DFT results

Task: estimate the HSE06 on r²SCAN geometries result for an In atom (bonded to 5 O; to 6 O without the defect; 2.50 Å from the defect) at an O vacancy (charge 0; the missing O was bonded to 2 In and 1 Zn; nearest metals In at 1.8 Å, Zn at 2.2 Å, In at 2.5 Å, Ga at 3.3 Å and In at 3.6 Å) in reduced-density amorphous InGaZnO₄ (ρ = 4.75 g cm⁻³) (remark: such values missed their lab check, which had only other elements; a learned potential made the glass; includes a lasting rearrangement of the glass).
Answer: ¹¹⁵In NQCC (C_Q) 250 MHz